{"compound": "BaThPd2P2", "space_group": "P63/mmc", "method": "DFT-r2SCAN", "E_form [eV/atom]": -1.30}
{"compound": "LuCu2Si2", "space_group": "I4/mmm", "method": "DFT-r2SCAN", "E_form [eV/atom]": -0.57}
{"compound": "Br2 I1 Tl1", "space_group": "R-3m", "method": "DFT-r2SCAN", "ε_inf": 5.49}
{"compound": "Ba3 N4", "space_group": "C2", "method": "r2SCAN+rVV10", "spectral width of the transparent region above the lowest plasmon frequency [eV]": 0.00, "hyperbolic bandwidth [eV]": 1.44, "C* value in CIELAB colour space": 16, "lightness L*": 71, "a* value": 0.00, "CIELAB b*": 16}
{"compound": "As1 Cd6", "space_group": "P4/mmm", "method": "r2SCAN+rVV10", "fraction of incident solar radiation absorbed by a flat surface [%]": 23, "plasmonic quality factor −ε1/ε2 at 633 nm": 0.83, "R at 633 nm [%]": 70, "luminous transmittance in daylight (10 nm film) [%]": 21, "variation of reflectance R with polarisation at 633 nm [points]": 20, "imaginary part of the interband dielectric function averaged over 800–2500 nm": 48.1}
{"compound": "Bi1 Pb2 Te4 Tl1", "space_group": "Cmmm", "method": "r2SCAN, of the electrons alone", "n_max − n_min": 0.101, "optical refractive index": 4.895}
{"compound": "O5 Pr4 Se1", "space_group": "Pm", "method": "DFT-r2SCAN", "maximum electromechanical coupling coefficient k_t² [%]": 15.6, "piezoelectric coefficient e33 along the direction of its maximum [C/m2]": 3.30, "hydrostatic piezoelectric coefficient dh [pC/N]": 19.7, "max. thickness-shear k² [%]": 18.1}
{"compound": "orthorhombic KCdF3", "space_group": "Pnma", "method": "r2SCAN, at 0 K, by one route", "spontaneous electric polarisation (Ps) [μC/cm2]": 0.0}